Calculations on a neutral Li interstitial defect in Zn₃CdBe₃S₇ (space group R3m, rhombohedral) (pure-element reservoirs, 42-atom supercell) with DFT (r2SCAN) yield a defect formation energy of 0.74 eV. With hybrid DFT (HSE06), we obtain for the neutral O self-interstitial in hexagonal perovskite Ru₂LaBa₃O₉ (pure-element reservoirs, 30-atom supercell) (remark: doubtful: it includes the strain energy of another functional's geometry) a defect formation energy of 0.88 eV. Calculations on a neutral Ag-on-In antisite (next to 9 Ag and 3 In) in Ag5In4 (space group P-1) (36-atom cell, In-rich) with PET-OMAD-S (machine-learned potential) (remark: doubtful) yield a defect formation energy of -0.04 eV. With r2SCAN+SOC, we obtain for a neutral Se vacancy (next to 4 Zn) in Zn₂CdBe₂Se₅ (space group R3m, rhombohedral) (pure-element reservoirs, 40-atom supercell) (remark: doubtful: it includes the strain energy of another functional's geometry) a defect formation energy of 4.00 eV. Calculations on neutral P on the Zr site (site 3 of 3) in Zr₅P₂Se₄ (space group C2/m, monoclinic) (pure-element reservoirs, 33-atom supercell) with DFT (r2SCAN) (remark: doubtful: it includes the strain energy of another functional's geometry) yield a defect formation energy of 4.14 eV. Calculations on a neutral Ag vacancy (next to 8 Ag and 4 Au) in Ag₂Au (space group I4₁/amd, tetragonal) (24-atom supercell, Ag-rich conditions) with DFT (LDA) (remark: doubtful: it includes the strain energy of another functional's geometry) yield a defect formation energy of 1.49 eV. Calculations on a neutral N interstitial in PtAgBi2O6 (space group R3) (30-atom cell, from the pure elements) with hybrid DFT (HSE06) (remark: doubtful: it includes the strain energy of another functional's geometry) yield a defect formation energy of 2.57 eV. With r2SCAN-L, we obtain for a neutral O vacancy in AcOCl (space group P4/nmm, tetragonal) (pure-element reservoirs, 24-atom supercell) a defect formation energy of 6.85 eV.